Computed values

Compound  Symmetry  Functional  Result
YVRh2Sb2  Pmn21  r²SCAN  avg. Bader charge (Y) 1.67 e; avg. Bader charge (V) 1.21 e; avg. Bader charge (Rh) -1.15 e; avg. Bader charge (Sb) -0.29 e
CsCeSn₂Br₈ (cesium cerium tin bromide)  P1̄  r²SCAN+U  calculated E_gap 2.08 eV